DFT results

In4N3F3 (space group C2) | LDA (remark: doubtful) | average DOS within approximately ±0.2 eV of the Fermi level 0.013 states/eV per atom
monoclinic Mo2Nb2Se5S (space group Pm), +2.4% biaxial strain in the (001) plane | r2SCAN+rVV10 (remark: doubtful: the average over energy may be far from the value at the Fermi level itself, and can even change the other way) | average DOS within approximately ±0.2 eV of the Fermi level 0.365 states/eV per atom
rhombohedral strontium subnitride (space group R-3m), on the lattice of Ba2N | TPSS | average DOS within approximately ±0.2 eV of the Fermi level 0.317 states/eV per atom | average electron speed at the Fermi level 4.912 10⁵ m/s
B2 MgAu (space group Pm-3m), -1.5% biaxial strain in the (111) plane | revPBE+D3(BJ) | average DOS within approximately ±0.2 eV of the Fermi level 0.274 states/eV per atom | average electron speed at the Fermi level 13.52 10⁵ m/s | strain energy 5.338 meV per atom | direction-averaged in-plane stress σip (positive for tension) -3.445 GPa
Fe2CoNi (space group P4/mmm), -0.5% biaxial strain in the (001) plane | GGA-PBEsol | average DOS within approximately ±0.2 eV of the Fermi level 1.193 states/eV per atom | average electron speed at the Fermi level 2.769 10⁵ m/s | spin polarization near the Fermi level 8.17 % | largest atomic spin magnetic moment 2.240 μ_B
cubic Cu2Co (space group Fm-3m) | optB86b-vdW (remark: doubtful: the average over energy may be far from the value at the Fermi level itself, and can even change the other way) | average DOS within approximately ±0.2 eV of the Fermi level 1.812 states/eV per atom
orthorhombic BiCuSe2 (space group Pmmn), +1.6% biaxial strain in the (010) plane | PBE+D3(BJ) | average DOS within approximately ±0.2 eV of the Fermi level 0.248 states/eV per atom | strain energy 2.781 meV per atom
trigonal NiCoRuSi6 (space group P3m1), at 4.5 GPa | GGA-PBE | average DOS within approximately ±0.2 eV of the Fermi level 0.349 states/eV per atom
tetragonal Al2GaMn2Ge (space group P4mm) | GGA-PBE | average DOS within approximately ±0.2 eV of the Fermi level 0.309 states/eV per atom | spin polarization near the Fermi level -5.64 % | largest atomic spin magnetic moment 2.045 μ_B
cubic InCo3N (space group Pm-3m), on the lattice of Co3CdN | WC | average DOS within approximately ±0.2 eV of the Fermi level 0.640 states/eV per atom | spin polarization near the Fermi level -28.70 % | largest atomic spin magnetic moment 0.855 μ_B
monoclinic TiZrSiGe (space group Pm), at 9 GPa | GGA-PBE | average DOS within approximately ±0.2 eV of the Fermi level 0.252 states/eV per atom
B2 VRu (space group Pm-3m), +2% biaxial strain in the (001) plane | r²SCAN | average DOS within approximately ±0.2 eV of the Fermi level 1.552 states/eV per atom | average electron speed at the Fermi level 3.017 10⁵ m/s | strain energy 9.828 meV per atom | direction-averaged in-plane stress σip (positive for tension) 5.299 GPa